First-principles data

1. tetragonal Ba2Pd3AgGe4 (P-4m2, #115): r2SCAN real part of the dielectric function at 633 nm -9.7, imaginary dielectric function ε2(633 nm) 11